Computed values

## OH-terminated α-cristobalite SiO2(101) with 4.9 OH nm⁻² as single silanols, reaction O-H* + GeH4 → O-GeH3* + H2 (first ligand exchange), calculated in a cell of 1.63 square nanometers
r2SCAN+rVV10 results
H-H distance at the transition state (a bond that the reaction forms): 1.16 Å
Ge-O distance at the transition state (a bond that the reaction forms): 2.04 Å
O-H distance at the transition state (a bond that the reaction breaks): 1.10 Å
Ge-H distance at the transition state (a bond that the reaction breaks): 1.95 Å
lower bound on the transition state's imaginary frequency: 1044 cm-1